Q: What does PET-MAD-S 1.6 (machine-learned potential) give for nickel monoboride (NiB) (Cmcm, orthorhombic)?
A: The lowest zone-centre optic mode frequency (negative when imaginary) is 188.1 1/cm.